Formula, Symmetry, System, Theory, Remark, Result
4H-SiC, P63mc, C on Si's site next to interstitial C, r²SCAN, -, "pairing energy (C_Si^0 + C_i^2+ → (C_Si-C_i)^2+, > 0 is attractive) 3.74 eV; pairing energy (C_Si^0 + C_i^1+ → (C_Si-C_i)^1+, > 0 is attractive) 3.61 eV; pairing energy (C_Si^0 + C_i^0 → (C_Si-C_i)^0, > 0 is attractive) 3.53 eV; pairing energy (C_Si^0 + C_i^1- → (C_Si-C_i)^1-, > 0 is attractive) 3.40 eV"
rutile SnO2, -, Nb-vacancy pair (NbSn–VSn), PBE0, Nb_Sn–v_Sn can rearrange into a lower defect; v_Sn(-4) may not be converged; v_Sn can rearrange into a lower defect, "pairing energy (Nb_Sn^1+ + V_Sn^4- → (Nb_Sn-V_Sn)^3-, > 0 is attractive) 3.21 eV"